At the r2SCAN+rVV10 with HSE06 band edges level, orthorhombic GeSe(001) covered by monoclinic GdNbO4(010) (remark: 4f levels left out) shows a hole barrier from GdNbO4 into GeSe of -3.15 eV and an electron barrier from GeSe into GdNbO4 of 0.709 eV.